DFT results

[r2SCAN+rVV10] HF-modified hydroxylated α-quartz SiO2(0001), starting from 9.7 geminal silanols per nm² and adsorbing 0.7 HF per nm², 1.44 nm² surface cell: valence band maximum of the slab relative to vacuum = -8.08 eV, vacuum-aligned CBM energy of the slab = -1.65 eV
[ωB97M-V//ωB97X-D3(BJ)] gas-phase dissociation RuCp(allyl)(CO)⁺ → Ru(allyl)(CO) + Cp⁺ (remark: not checked against measurements): 0 K dissociation energy = 5.45 eV
[r2SCAN ΔSCF] W(110)/a-SiO2/W(110) stack with 1.8 extra O atoms per nm², Si atom (bonded to 2 O at 1.62 to 1.76 Å and 2 W at 2.36 to 2.85 Å; 1.9 Å into the amorphous SiO2 from the electrode's outer plane) in a stack (remark: atoms' shifts narrowly missed their lab check; one small model of the interface; the stack has a lower, rebuilt form; the shift's zero is unsure by a few tenths of an eV; the frozen core made Si's shifts 12% too large in test molecules): Si 2p binding energy shift relative to the average in amorphous SiO2 at 3 to 5.5 Å from the metal = -2.58 eV
[HSE] m-HfO2, copper–magnesium complex (Cu(i)–Mg(Hf)), ground-state structure at each charge state q (remark: the supercell may bias an open shell's anisotropy; not checked against measurements): slope of the defect formation energy versus biaxial strain in the (001) plane (tensile positive) for charge state 0 = -79 meV/%, strain derivative of the defect formation energy under uniaxial tension along [100], charge state 0 = -61 meV/%
[r²SCAN] Hf_ad on Hf/Si-terminated C49-HfSi2(001), ideal bulk-truncated surface (remark: not checked against measurements; its lowest form is Hf on Si's site plus Si adatom; uses lower magnetic states in which it wasn't relaxed; this ideal face wouldn't be stable in equilibrium): effective formation energy (stoichiometric bulk reference, 300 °C) = 2.25 eV
[r2SCAN+rVV10] unsupported 6-cation-layer ZrO2 (100) slab cleaved from the antipolar Pbca phase, nitrogen incorporated at both surfaces, 1 × (2 N replacing 3 O) per side in each 27 Å² surface cell, axes of the 10.1 × 5.3 × 5.1 Å cell (remark: not checked against measurements): mean interplanar spacing of cation planes 1 and 2 over both film surfaces, indexed from each surface inwards = 2.122 Å, mean interplanar spacing of cation planes 2 and 3 over both film surfaces, indexed from each surface inwards = 2.700 Å, mean interplanar spacing of cation planes 3 and 4 over both film surfaces, indexed from each surface inwards = 2.319 Å
[ωB97M-V/C-PCM//B3LYP-D4] aqueous cleavage of the Si-O bond of SiF2-O in the ring SiF2O(SiH2O)3 (a cluster model of SiO2) by OH⁻, 3 added explicit waters, c(etchant) = 1 mol/L, along the associative path (remark: this method missed its lab check): free energy of the pre-reaction complex with respect to the isolated reactants at 25 °C = 25.8 kJ mol⁻¹, Gibbs free energy of the first transition state (Si-O bond formation and H transfer) relative to the separated reactants at 25 °C = 33.6 kJ mol⁻¹, G(adduct intermediate) − G(separated reactants) at 25 °C = -60.8 kJ mol⁻¹, free energy of the second transition state (Si–O bond breaking) relative to the isolated reactants at 25 °C = -1.0 kJ mol⁻¹, relative Gibbs energy of the post-reaction complex (25 °C, separated reactants as zero) = -52.4 kJ mol⁻¹
[GGA-PBEsol] ZrSi2 [Cmcm], fluorine-on-zirconium substitution (F(Zr)) (remark: not checked against measurements; a host atom left its site as it relaxed): formation energy relative to the most stable F site in the extreme Zr-rich limit, where a native defect has zero formation energy = 4.13 eV, formation energy relative to the most stable F site in the extreme Si-rich limit, where a native defect has zero formation energy = 0.00 eV, defect formation energy relative to the lowest-energy F site, with chemical potentials halfway between their extremes = 1.39 eV
[r2SCAN+rVV10//rev-vdW-DF2] adsorbed TaF5 on Si-terminated TaSi2(10-12) (remark: the same calculation in rev-vdW-DF2 missed its lab check on binding energies): adsorption Gibbs free energy ΔG_ads(T, p) at T = 200 °C and p = 10 Pa, harmonic approximation = 0.31 eV, adsorption Gibbs free energy ΔG_ads(T, p) at T = 300 °C and p = 10 Pa, harmonic approximation = 0.55 eV, adsorption Gibbs free energy ΔG_ads(T, p) at T = 400 °C and p = 10 Pa, harmonic approximation = 0.79 eV
[LAK on r2SCAN geometries] amorphous InGaZnO4 (cooled at 3 K/ps), O atom (bonded to 1 In and 2 Ga; 2.59 Å from the defect) at interstitial H (charge +1; as a hydroxyl; nearest metals Zn at 2.3 Å, Ga at 2.4 Å, In at 2.5 Å, In at 2.8 Å and Zn at 3.0 Å) (remark: such values missed their lab check; a learned potential made the glass; includes a lasting rearrangement of the glass): nuclear quadrupole coupling constant C_Q of ¹⁷O = 5.45 MHz
[LC-ωPBE-D3(BJ)/SMD//B3LYP-D4] the aqueous cleavage of the Si-N bond of Si(NH2)2(OH)-NHSiH3 (a cluster model of silicon nitride) by NH2OH (by its O), 3 further explicit waters, etchant at 1 mol/L, associative path (remark: this method missed its lab check; in ωB97M-V/SMD it lies below a neighboring minimum, so is no barrier from that side): Gibbs free energy of the second transition state (H transfer) relative to the separated reactants at 25 °C = 9.9 kJ mol⁻¹
[optB88-vdW//PBE0-D3(BJ)] gas-phase reaction AlH2(Me-amd) → AlH(CH3NC(CH2)NCH3) + H2, Me-amd: N,N'-dimethylacetamidinate (remark: the same calculation in ωB97M-V missed its lab check on main-group barriers): ΔH‡(298 K), single step = 191.7 kJ mol⁻¹
[rev-vdW-DF2] reaction Al(CH3CH(CH2)CH3)(Me-amd)* → Al(CH3CH(CH2)CH3)* + Me-amd* on Al-terminated RuAl(100), Me-amd: N,N'-dimethylacetamidinate (remark: this method missed its lab check): activation barrier relative to the adsorbed reactant = 0.70 eV
[r2SCAN+rVV10] Ge(111) with each top-layer Ge atom bearing one H, reaction Ge-H* + HfCl4 → Ge-HfCl3* + HCl (ligand exchange on a hydrogen-ended surface), 1.25 nm² surface cell: interatomic distance of the newly created Hf-Ge bond in the reaction product = 2.69 Å
[transition-state theory on RPBE//r2SCAN+rVV10] otherwise H-saturated Si(001)(2×1) containing rebonded SB steps, reaction Ge2H6(g) → GeH3* + GeH3* (dissociative adsorption) at the two atoms of the upper terrace's last dimer (bare Si and bare Si), 4.73 nm² surface cell (remark: r2SCAN+rVV10 missed its lab check on barriers): log10 of the reaction rate per free site in s⁻¹ from the gas at 1 Torr and 400 °C = -3.2, log10 of the reaction rate per free site in s⁻¹ from the gas at 1 Torr and 600 °C = -2.0, log10 of the reaction rate per free site in s⁻¹ from the gas at 1 Torr and 800 °C = -1.3, log10 of the reaction rate per free site in s⁻¹ from the gas at 1 Torr and 1000 °C = -0.8
[GGA-PBEsol] TiN(100)-supported In_3 cluster (bare support), without surface reaction (remark: the same calculation in r2SCAN+rVV10 missed its lab check): energy of the heaped or upright form less the flat-lying form = 0.78 eV
[r2SCAN+rVV10//rev-vdW-DF2] Hf3Si2 [P4/mbm]: ΔfH at T = 298 K within the harmonic approximation = -0.866 eV atom⁻¹
[transition-state theory on optB88-vdW//r2SCAN+rVV10] W (110), bare, reaction [C5H14NSi]* + HfCl4 → Cl* + [C5H14NSi]HfCl3* at a full inhibitor layer of (dimethylamino)trimethylsilane (bound by SiMe3(NMe2) → SiC5H14N* + ½ H2; 2.0 per nm²), 10 Pa gas pressure, 1.48 nm² cell (remark: not checked against measurements; from a constrained structure, not a true saddle; the top may be a constrained point on the way into the layer; with estimated vibrations): log10 of the net rate per site in s⁻¹ at 150 °C, ignoring competing reactions = -6.1, log10 of the net rate per site in s⁻¹ at 250 °C, ignoring competing reactions = -5.1, log10 of the net rate per site in s⁻¹ at 350 °C, ignoring competing reactions = -4.4
[LAK on r2SCAN geometries] 3C-SiC:Sn (F-43m, [Sn] = 3.0×10²¹ cm⁻³, 6.25% of C sites), periodic dopants in the neutral charge state, lattice vectors of the r2SCAN-relaxed undoped host, spin-orbit effects omitted (remark: not checked against measurements; the valence band edge is ill-defined): calculated mean energy of the lowest impurity band in the gap (above the valence band edge) = 0.53 eV, calculated bottom of the lowest impurity band in the gap (above the valence band edge) = 0.30 eV, calculated top of the lowest impurity band in the gap (above the valence band edge) = 1.28 eV, filling of the lowest impurity band in the gap = 100 %, share on Sn of the lowest impurity band in the gap = 37 %, share on Sn's neighbors of the lowest impurity band in the gap = 23 %
[r2SCAN+rVV10] one Ru atom on free-standing monolayer 1H-MoS2 with one S vacancy in the upper face, at 2% biaxial tension, where it lands from above: Ru Bader charge = 0.09 e, Ru magnetic moment (Hirshfeld) = 1.89 Bohr magnetons, total magnetic moment = 2 Bohr magnetons, closest Ru–Mo distance = 2.62 Å
[r2SCAN+rVV10] HfCl4 on the W-ended clean WC(0001) slab, adsorbed without dissociation, 1.14/nm² (remark: partly dissociated, with a bond stretched by over 18%; at best metastable, as a reacted form is lower in r2SCAN+rVV10): surface distortion energy = 0.21 eV, ΔE_def of the adsorbate = 2.52 eV, interaction energy of adsorbate and substrate frozen in their adsorbed geometries = -5.31 eV, nonlocal dispersion contribution to the adsorption energy = -0.78 eV, adsorption-induced change in zero-point energy = 0.02 eV, highest harmonic wavenumber of the adsorbate = 359 cm-1
[ωB97M-V/SMD//B3LYP-D4] the aqueous cleavage of the Si-Si bond of SiH2F-SiH3 (a cluster model of silicon) by water, 3 further explicit waters, in pure water, associative path (remark: this method missed its lab check): ΔEel(separated reactants → reactant complex) = -26.0 kJ mol⁻¹, E_elec rel. to isolated reactants (TS1, Si-O formation, 2 × H transfer) = 21.3 kJ mol⁻¹, ΔE_elec of the first intermediate (adduct) vs. separated reactants = 19.3 kJ mol⁻¹, electronic energy ΔE of intermediate 2 (after bond scission, with a new group bound to the centre) referenced to the free reactants = 46.3 kJ mol⁻¹, electronic energy of TS3 (3 H transfers) relative to the separated reactants = 48.8 kJ mol⁻¹, ΔEel(separated reactants → product complex) = -126.8 kJ mol⁻¹
[a collision-limit estimate on r2SCAN-D4//PBE0-D3(BJ)] gas-phase reaction Sn(SiH3)Cl3 → SnCl3 + SiH3 (remark: not checked against measurements): log₁₀ of the upper-bound high-pressure-limit rate coefficient in s⁻¹ at 200 °C = -8.5, log₁₀ of the upper-bound high-pressure-limit rate coefficient in s⁻¹ at 300 °C = -3.8, log₁₀ of the upper-bound high-pressure-limit rate coefficient in s⁻¹ at 400 °C = -0.5
[HSE06 on r2SCAN geometries] cubic SiC (3C, F-43m) doped with 7.6×10²⁰ cm⁻³ Sn (1.56% of the Si sites), periodic dopants in the neutral charge state, lattice vectors of the r2SCAN-relaxed undoped host, spin-orbit effects omitted (remark: not checked against measurements): VBM shift upon doping, with host-core alignment = 0.014 eV, remaining spectral weight at the top of the valence band = 95 %, Sn contribution to the valence band maximum = 2.0 %, CBM shift upon doping, with host-core alignment = 0.007 eV, Bloch character retained by the conduction band edge = 99 %, projection of the CBM state onto Sn = 2.0 %
[PBEsol ΔSCF on HSE06 geometries] amorphous SiO2 with a monoclinic HfO2(001) overlayer, O atom (bonded to 2 Si at 1.62 to 1.64 Å with an angle of 135°; 5.5 Å from the defect's centre; 3.7 Å into the amorphous SiO2 from the interface) at an O vacancy (charge -1; spin moment 1 μB; 0.5 Å into the monoclinic HfO2 from the interface) in a stack (remark: atoms' shifts narrowly missed their lab check; one small model of the interface): initial-state part of the defect-induced O 1s BE shift (same atom, with vs. without the defect) = -0.54 eV, contribution of final-state screening to the oxygen 1s XPS shift compared with the same atom without the defect = 0.02 eV
[r2SCAN+rVV10 with PBEsol's Born charges and ε∞] rutile cell of 8 TiO2 formula units with 2 Ti replaced with Al and 1 O atom removed, lowest arrangement found, (110) film strained 50% of the way to the lattice of MoO2, space group Cm, the ideal rutile cell's axes a ≤ b, single domain at 0 K and fixed strain (remark: this method missed its lab check; the cell is polar, so this may be a frozen ferroelectric's response; undoped rutile TiO2 comes out much too soft): out-of-plane εr between E = −1 and +1 MV/cm = 42.2, out-of-plane ΔP at 1 MV/cm (stiffer polarity) = 2.96 μC/cm², energy stored per unit volume at a through-thickness field of 1 MV/cm of the stiffer polarity = 1.42 J/cm³
[B2GP-PLYP-D3(BJ)//ωB97X-D3(BJ)] the gas-phase dissociative electron attachment e⁻ + SiH2FBr → SiH2F⁻ + Br (remark: not checked against measurements): thermochemical threshold Eth(0 K) = 2.74 eV
[r²SCAN] MgO [Fm-3m], struck Mg lattice atom, struck atom bonded to 6 O, 35.7 eV transferred, single event, 184 atoms per cell, 0 K, initial momentum ~3° off [110] and 43° off the direction to a bonded atom, Mg lying 3.0 Å downrange at a lateral offset of 0.1 Å (remark: not checked against measurements): max. PE over trajectory frames (perfect lattice taken as zero) = 22.68 eV
[optB88-vdW//rev-vdW-DF2] the reaction Al(CH3)3Cl* + MoCl3* → Al(CH3)2Cl* + Mo(CH3)Cl3* on Mo(110) (remark: this method puts whole depositions too far uphill; a pose with a barely broken bond is lower; a bond is so stretched that an adsorbate may be little more than its pieces): ΔE of reaction with adsorbates at infinite separation = -1.34 eV
[GGA-PBEsol] bare Ru(0001), band of the bend of CH bonded to two C and Ru (mixed with the bend of NH bonded to C and Ru; C-C stretch of CH bonded to two C and Ru; the 7th highest in wavenumber of 7 such; 5 modes per cell) at the reacting site after the step aniline → NHPh* + H* (aniline dissociates at a bond to H), 1.0 nm² cell (remark: such values missed their lab check in r2SCAN+rVV10; the product may have lower forms): ω_harm (intensity-weighted mean) = 757 cm-1
[HISS] F_O in a-In2O3, on the site of a host O formerly bound to In (2.12 Å), In (2.12 Å), In (2.18 Å) and In (2.25 Å) (remark: a learned potential made the glass; not checked against measurements; one site in one model): energy of reaction of ½F2 with the oxygen vacancy of charge 0 to give a filled site of charge +1 (Fermi level at the bottom of the conduction band, negative if energetically favourable) = -5.20 eV, energy of reaction of ½F2 with the oxygen vacancy of charge +2 to give a filled site of charge +1 (Fermi level at the bottom of the conduction band, negative if energetically favourable) = -5.01 eV
[harmonic transition-state theory on rev-vdW-DF2] elementary step Si2Cl6_ad → 2 SiCl3_ad on Si-terminated NiSi2(111) (remark: this method missed its lab check on barriers; a lower path, on which other bonds change too, may exist; only an estimate, as no saddle converged): log10 of the forward rate constant in s⁻¹ at 200 °C = 2.0, log10 of the forward rate constant in s⁻¹ at 300 °C = 3.8, log10 of the forward rate constant in s⁻¹ at 400 °C = 5.2, log10(k_rev/s⁻¹) at 300 °C, per site at unit coverages = -8.4, log10 of the reactive sticking coefficient at 300 °C = -9.3